Relaxed structures from a DFT study of B on N's site in BN (P63/mmc); at the measured lattice

They can include metastable forms, forms that only their symmetry keeps from distorting, and reference structures, such as a clean host or a free molecule. Many lattices were held, and may come from another functional. Learned potentials proposed many of the starting structures, and made any amorphous part.

A supercell with the defect (85 B and 83 N atoms, charge -1, net moment 1 μB), relaxed in HSE06:
168
Lattice="-8.764 6.5056 -6.661 -8.764 6.5056 6.661 8.764 6.5056 -6.661" pbc="T T T"
N 0.044 11.629 -11.672
B -1.248 12.3 -11.671
N -1.248 13.755 -11.638
B -1.254 9.393 -8.363
B -6.261 9.392 -8.326
B -3.756 9.393 -8.346
B 1.249 9.393 -8.347
B 3.754 9.392 -8.327
N -5.01 10.115 -8.33
N -2.506 10.115 -8.345
N -0.001 10.115 -8.345
N 2.503 10.115 -8.331
B -5.01 11.561 -8.331
B -2.505 11.559 -8.346
B -0.001 11.559 -8.346
N -6.262 12.283 -8.328
N -3.758 12.283 -8.331
N -1.253 12.283 -8.338
B -6.264 13.73 -8.335
B -3.758 13.728 -8.328
B -1.254 13.727 -8.331
N -5.01 14.452 -8.328
N -2.506 14.451 -8.324
B -5.01 15.898 -8.332
N -6.261 16.62 -8.347
B -10.012 15.918 -5.49
B -10.012 14.374 -5.189
B -8.675 16.688 -5.187
N -6.231 5.086 -4.974
N -3.739 5.077 -4.993
N -1.248 5.076 -5.005
N 1.242 5.077 -4.992
N 3.734 5.086 -4.973
N 6.224 5.123 -5.01
B -7.485 5.823 -4.971
B -4.99 5.802 -4.986
B -2.496 5.801 -5.005
B -0.001 5.801 -5.005
B 2.494 5.802 -4.985
B 4.989 5.823 -4.971
N -4.99 7.249 -4.994
N -2.496 7.246 -5.016
N -0.001 7.246 -5.015
N 2.493 7.249 -4.993
N -7.489 7.266 -4.967
N 4.992 7.266 -4.966
B -8.756 7.966 -4.972
B -6.241 7.974 -4.982
B -3.745 7.97 -5.009
B -1.249 7.97 -5.019
B 1.248 7.97 -5.008
B 3.744 7.974 -4.981
B 6.259 7.966 -4.972
N -8.755 9.408 -4.971
N -6.24 9.413 -4.987
N -3.744 9.414 -5.013
N -1.248 9.414 -5.026
N 1.248 9.414 -5.013
N 3.743 9.413 -4.987
B -10.013 10.125 -4.97
B -7.497 10.123 -4.974
B -4.994 10.137 -4.999
B -2.496 10.136 -5.018
B 0 10.136 -5.018
B 2.497 10.138 -4.999
N -10.012 11.558 -4.969
N -7.489 11.558 -4.968
N -4.993 11.58 -4.996
N -2.496 11.58 -5.016
N -0.001 11.581 -5.016
B -8.744 12.272 -4.972
B -6.248 12.3 -4.983
B -3.745 12.303 -5.003
B -1.248 12.303 -5.013
N -8.735 13.691 -5.017
N -6.244 13.744 -4.987
N -3.743 13.747 -4.996
N -1.248 13.747 -5.005
B -7.506 14.472 -5.017
B -4.996 14.47 -4.985
B -2.497 14.471 -4.998
N -7.444 15.926 -5.017
N -4.972 15.916 -4.972
B -6.22 16.643 -4.975
B -2.506 2.885 -1.66
B -0.002 2.885 -1.66
N -3.757 3.608 -1.661
N -1.254 3.607 -1.663
N 1.25 3.608 -1.661
B -6.261 5.055 -1.671
B -3.757 5.055 -1.669
B -1.254 5.055 -1.674
B 1.249 5.055 -1.669
N -7.513 5.777 -1.671
N -5.009 5.778 -1.668
N -2.505 5.776 -1.684
N -0.002 5.776 -1.684
B -7.512 7.222 -1.667
B -5.007 7.225 -1.674
B -2.503 7.225 -1.704
B -0.004 7.225 -1.704
N -8.765 7.945 -1.662
N -6.261 7.946 -1.667
N -3.757 7.946 -1.696
N -1.254 7.942 -1.745
N 1.25 7.946 -1.696
B -11.27 9.391 -1.663
B -8.765 9.391 -1.662
B -6.26 9.392 -1.67
B -3.755 9.393 -1.704
B -1.254 9.392 -1.699
B 1.248 9.393 -1.705
N -12.521 10.115 -1.663
N -10.017 10.114 -1.661
N -7.514 10.114 -1.663
N -5.01 10.115 -1.685
N -2.509 10.116 -1.745
N 0.001 10.116 -1.746
B -15.025 11.56 -1.679
B -12.521 11.561 -1.67
B -10.018 11.561 -1.671
B -7.514 11.561 -1.669
B -5.01 11.56 -1.679
B -2.506 11.557 -1.704
B -0.002 11.557 -1.704
N -13.773 12.284 -1.671
N -11.269 12.283 -1.672
N -8.766 12.283 -1.672
N -6.262 12.283 -1.67
N -3.758 12.283 -1.685
N -1.254 12.282 -1.695
B -13.772 13.73 -1.673
B -11.268 13.731 -1.687
B -8.767 13.731 -1.687
B -6.263 13.73 -1.673
B -3.758 13.727 -1.669
B -1.254 13.725 -1.67
N -15.025 14.452 -1.666
N -12.521 14.452 -1.679
N -10.018 14.452 -1.686
N -7.514 14.452 -1.679
N -5.01 14.451 -1.666
N -2.506 14.451 -1.664
B -2.585 10.182 1.477
N -2.525 7.186 1.644
B -3.754 7.966 1.645
N -3.817 9.42 1.647
N -2.506 2.902 1.69
B -3.764 3.618 1.687
N -6.268 5.075 1.665
N -3.772 5.052 1.693
B -7.515 5.798 1.658
B -5.013 5.794 1.678
B -2.516 5.767 1.689
N -7.517 7.241 1.665
N -5.017 7.239 1.674
B -8.764 7.965 1.663
B -6.265 7.964 1.677
N -11.255 9.411 1.666
N -8.77 9.41 1.666
N -6.289 9.411 1.689
B -12.5 10.136 1.675
B -10.013 10.136 1.662
B -7.525 10.136 1.676
B -5.041 10.137 1.688
N -7.513 5.777 4.975
B -7.513 7.222 4.992
N -8.765 7.945 4.997
